compound; symmetry; theory; result; expt.
monoclinic Ba2CmF8; #12; HSE; "computed least direct gap 2.14 eV; computed band gap with spin-orbit coupling 1.99 eV"; -
monoclinic Gd5V2O12; #5; HSE; computed least direct gap 2.92 eV; -
orthorhombic vanadium(III) oxychloride (VOCl); #59; GW (G0W0 from r2SCAN); "computed least direct gap 2.25 eV; computed band gap with spin-orbit coupling 2.18 eV; quasiparticle weight at valence top 0.69; quasiparticle weight at conduction bottom 0.68"; band gap = 2.0 eV (bulk), band gap = 2.1 eV
monoclinic Ag3Mg2(PO4)3; #15; r²SCAN; computed least direct gap 0.06 eV; -